First-principles data

We ran r2SCAN on interstitial In in amorphous Si2N2O (average of the lowest-energy sites of the cells) (remark: not checked against measurements; a learned potential made the glass; charge or spin leaves the guest in some cells; the guest binds to a flaw of the glass in some cells) and found that its transition level above valence band (+1/0) is 2.42 eV.
We ran HSE06 on Re on C's site in C (Fd-3m) (in its lowest form at each charge) and found that its transition level above valence band (+1/0) is 1.53 eV, its pressure coefficient of the transition level's height above the valence band (+1/0) is 0 meV/GPa and its pressure coefficient of the transition level's depth below the conduction band (+1/0) is 5 meV/GPa.
We ran r2SCAN on nitrogen substituting for oxygen in amorphous indium gallium zinc oxide (In:Ga:Zn = 1:1:2) (at an O site with original bond lengths of 1.96, 1.97 and 2.12 Å (Zn–O) and 2.17 Å (In–O)) (remark: a learned potential made the glass; not checked against measurements, and a related check on crystals missed; one site in one model) and found that its transition level above valence band (+1/-1) is 0.35 eV.
When Zn replacing Si (Zn(Si)) in Si2ON2 (disilicon dinitride oxide) (Cmc21) is calculated with DD-RSH-CAM (remark: the carriers may be the host's own; a charge may not be stable; the host's gap may be too wide), the transition level above valence band (+4/+2) is 0.68 eV and the transition level below conduction band (+4/+2) is 7.43 eV.
We ran G₀W₀@r²SCAN + r²SCAN relaxation energies on interstitial Si in wurtzite AlN (P63mc) (remark: a lower state may be missing; the host's gap may be too narrow; not converged with the cell's size; not checked against measurements) and found that its transition level above valence band (0/-1) is 4.41 eV and its transition level above valence band (-1/-2) is 5.08 eV.
We ran HSE06 on Ce replacing Hf (Ce(Hf)) in HfO2 (hafnium oxide) (Pca21) (remark: less sure for a partly filled d or f shell; a charge may not be stable; the carriers may be the host's own; the host's gap may be too narrow; not checked against measurements) and found that its transition level above valence band (-1/-2) is 5.93 eV and its transition level below conduction band (-1/-2) is 0.15 eV.
We ran r²SCAN+rVV10 + SOC on B substituting for Sn in free-standing monolayer 1T-SnS2 (remark: such values missed their lab check) and found that its transition level above valence band (+1/-1) is 1.27 eV, its transition level below conduction band (+1/-1) is 0.68 eV and its transition level relative to the vacuum level (+1/-1) is -5.84 eV.
When an interstitial Si atom (Si(i)) in zincblende indium arsenide (F-43m) is calculated with HSE06 + a hydrogenic model with r²SCAN's band mass (remark: a lower state may be missing; spin-orbit coupling matters here, and is left out; this method missed its lab check), the transition level above valence band (+2/+1) is 0.42 eV, the transition level below conduction band (+2/+1) is 0.01 eV, the transition level above valence band (+1/0) is 0.43 eV and the transition level below conduction band (+1/0) is 0.00 eV.
We ran dielectric-dependent range-separated hybrid r²SCAN on O on Cl's site in free-standing monolayer BiOCl (remark: the same atoms are lower as another defect; a charge is only barely stable; such values missed their lab check) and found that its transition level above valence band (+2/+1) is 1.16 eV, its transition level below conduction band (+2/+1) is 3.77 eV, its transition level relative to the vacuum level (+2/+1) is -7.65 eV, its transition level above valence band (+1/0) is 1.25 eV, its transition level below conduction band (+1/0) is 3.68 eV and its transition level relative to the vacuum level (+1/0) is -7.56 eV.
When Cl on Se's site in free-standing monolayer MoSSe (Janus 2H) is calculated with dielectric-dependent range-separated hybrid r²SCAN (remark: such values missed their lab check), the transition level above valence band (+1/0) is 1.52 eV, the transition level below conduction band (+1/0) is 1.07 eV, the transition level relative to the vacuum level (+1/0) is -4.81 eV, the transition level above valence band (0/-1) is 2.37 eV, the transition level below conduction band (0/-1) is 0.22 eV and the transition level relative to the vacuum level (0/-1) is -3.96 eV.
We ran r²SCAN with HSE06 band edges on N on O's site in anatase TiO2 (I41/amd) (remark: an unsure finite-size correction; the host's gap is unsure; this method missed its lab check) and found that its transition level above valence band (+5/+4) is 1.68 eV and its transition level below conduction band (+5/+4) is 1.96 eV.
We ran rev-vdW-DF2 on Mo-site Y in free-standing 2H-MoS2 single layer (remark: such values missed their lab check) and found that its transition level above valence band (-1/-2) is 1.83 eV, its transition level below conduction band (-1/-2) is -0.10 eV and its transition level relative to the vacuum level (-1/-2) is -4.33 eV.
We ran dielectric-dependent range-separated hybrid r²SCAN on V_Se in free-standing monolayer 1T-SnSe2 (remark: depends on the cell's size; such values missed their lab check) and found that its transition level above valence band (0/-2) is 2.43 eV, its transition level below conduction band (0/-2) is -0.06 eV and its transition level relative to the vacuum level (0/-2) is -4.62 eV.
When P substituting for Se in free-standing monolayer 1T-HfSe2 is calculated with dielectric-dependent range-separated hybrid r²SCAN (remark: a shallow level, mostly set by the cell's size; depends on the cell's size; one charge is never the lowest in HSE06 (negative U); such values missed their lab check), the transition level above valence band (0/-1) is 0.56 eV, the transition level below conduction band (0/-1) is 1.49 eV and the transition level relative to the vacuum level (0/-1) is -5.93 eV.
When Ge replacing Sb (Ge(Sb)) in AlSb (aluminum antimonide) (F-43m) is calculated with r²SCAN+rVV10 with HSE06 band edges + a hydrogenic model with r²SCAN's band mass (remark: spin-orbit coupling matters here, and is left out; this method missed its lab check), the transition level above valence band (0/-1) is 0.06 eV and the transition level below conduction band (0/-1) is 1.70 eV.
When oxygen interstitial defect in a-In-Zn-O, In/Zn = 1/1 (site where it relaxes to a peroxide ion in the 0 charge state, with one O coordinated to In at 2.16 and 2.16 Å and the other to Zn at 2.01 Å and In at 2.23 Å) is calculated with r2SCAN (remark: a learned potential made the glass; not checked against measurements, and a related check on crystals missed; one site in one model), the transition level above valence band (0/-2) is 0.61 eV.
When Mo replacing In (Mo(In)) in Al7InN8 (Cm) (chemically ordered alloy) is calculated with r²SCAN with HSE06 band edges (remark: less sure for a partly filled d or f shell; an unsure finite-size correction; the host's gap may be too narrow), the transition level above valence band (+3/+2) is 1.24 eV and the transition level below conduction band (+3/+2) is 3.29 eV.
When a substitutional Se impurity next to a substitutional Se impurity (Se(Si)–Se(Si)) in diamond cubic silicon (Fd-3m) (spin-polarized, total moment 0 μB at charge state +2 and 1 μB at charge state +1) is calculated with DD-r²SCAN, the transition level above valence band (+2/+1) is 0.69 eV and the transition level below conduction band (+2/+1) is 0.46 eV.
We ran r2SCAN on Hf on In's site next to a vacancy of O in InGaZnO4 (P2/m) (with its cations ordered, on the In site with 6 O neighbours at a mean 2.19 Å and the O site with 1 Ga + 3 In neighbours at a mean 2.15 Å, net spin 1 μB at charge +2 and 0 μB at charge +1, in a metastable form at charge +1) (remark: one charge is never the lowest (negative U); the pair isn't bound at some charges; this method missed its lab check) and found that its transition level above valence band (+2/+1) is 1.60 eV and its transition level below conduction band (+2/+1) is 0.19 eV.
When an interstitial C atom (C(i)) in α-bismuth telluride is calculated with HSE06 (remark: a lower state may be missing; spin-orbit coupling matters here, and is left out; a charge may not be stable; this method missed its lab check), the transition level above valence band (+4/+3) is 0.20 eV, the transition level below conduction band (+4/+3) is 0.63 eV, the transition level above valence band (+3/+2) is 0.22 eV and the transition level below conduction band (+3/+2) is 0.61 eV.
We ran DD-RSH-CAM on interstitial Ti in cubic BAs (F-43m) (remark: a lower state may be missing; less sure for a partly filled d or f shell; this method missed its lab check) and found that its transition level above valence band (+1/0) is 1.30 eV, its transition level below conduction band (+1/0) is 0.50 eV, its transition level above valence band (0/-1) is 1.61 eV and its transition level below conduction band (0/-1) is 0.18 eV.
We ran HSE06 on Mn_W with adjacent adsorbed H in monolayer 2H-WS2 without substrate (remark: such values missed their lab check) and found that its transition level above valence band (+1/0) is 0.56 eV, its transition level below conduction band (+1/0) is 1.80 eV, its transition level relative to the vacuum level (+1/0) is -5.55 eV, its transition level above valence band (0/-1) is 1.57 eV, its transition level below conduction band (0/-1) is 0.79 eV and its transition level relative to the vacuum level (0/-1) is -4.54 eV.
When Mg on Al's site in zinc-blende AlAs (F-43m) is calculated with r²SCAN with HSE06 band edges + a polaron self-interaction correction (remark: may be too deep; this method missed its lab check), the transition level above valence band (0/-1) is 0.30 eV and the transition level below conduction band (0/-1) is 1.79 eV.
When interstitial O in β-Si3N4 (P63/m) (in its lowest form at each charge) is calculated with r2SCAN (remark: one charge would lose its carrier to a band; not checked against measurements), the transition level above valence band (+1/0) is -0.55 eV, the pressure coefficient of the transition level's height above the valence band (+1/0) is -48 meV/GPa and the pressure coefficient of the transition level's depth below the conduction band (+1/0) is 62 meV/GPa.
We ran r²SCAN+rVV10 + SOC on single F adatom on a freestanding 1T-ZrSe2 monolayer (remark: a shallow level, mostly set by the cell's size; depends on the cell's size; such values missed their lab check) and found that its transition level above valence band (0/-1) is 0.15 eV, its transition level below conduction band (0/-1) is 0.54 eV and its transition level relative to the vacuum level (0/-1) is -5.68 eV.
We ran HSE06 on substitutional niobium on the zirconium sublattice of an unsupported β-ZrNCl monolayer (remark: a shallow level, mostly set by the cell's size; depends on the cell's size; such values missed their lab check) and found that its transition level above valence band (+1/0) is 2.46 eV, its transition level below conduction band (+1/0) is 0.43 eV and its transition level relative to the vacuum level (+1/0) is -4.97 eV.
When Ti replacing W (Ti(W)) in WO3 (tungsten trioxide) (P21/c) is calculated with HSE06 (remark: less sure for a partly filled d or f shell; the host's gap is unsure; this method missed its lab check), the transition level above valence band (+2/+1) is 0.94 eV and the transition level below conduction band (+2/+1) is 2.17 eV.
We ran DD-RSH-CAM on an interstitial Si atom (Si(i)) in HfZrO4 (HZO) (P-1) (chemically ordered alloy) (remark: a lower state may be missing; this method missed its lab check) and found that its transition level above valence band (+4/+2) is 4.30 eV, its transition level below conduction band (+4/+2) is 2.22 eV, its transition level above valence band (+2/0) is 5.12 eV and its transition level below conduction band (+2/0) is 1.39 eV.
We ran HSE06 on Cu replacing Y (Cu(Y)) in bixbyite yttrium oxide (Wyckoff 8a site, 6-fold coordinated by O, mean neighbour distance 2.28 Å) (remark: less sure for a partly filled d or f shell; a charge may not be stable; the carriers may be the host's own; the host's gap may be too narrow; this method missed its lab check) and found that its transition level above valence band (+2/+1) is 0.45 eV and its transition level below conduction band (+2/+1) is 5.20 eV.
When Te interstitial impurity inside a free-standing trigonal-prismatic (2H) WTe2 monolayer is calculated with HSE06 (remark: such values missed their lab check), the transition level above valence band (+2/+1) is -0.15 eV, the transition level below conduction band (+2/+1) is 1.68 eV and the transition level relative to the vacuum level (+2/+1) is -5.15 eV.
When an interstitial Ni atom (Ni(i)) in 4H-silicon carbide (spin-polarized, total moment 1 μB at charge state +1 and 0 μB at charge state 0) is calculated with DD-r²SCAN, the transition level above valence band (+1/0) is 0.82 eV and the transition level below conduction band (+1/0) is 2.68 eV.
We ran HSE06 on Re on Ga's site in wurtzite GaN (P63mc) (net spin 2 μB at charge +2 and 1 μB at charge +1) and found that its transition level above valence band (+2/+1) is 2.03 eV and its transition level below conduction band (+2/+1) is 1.19 eV.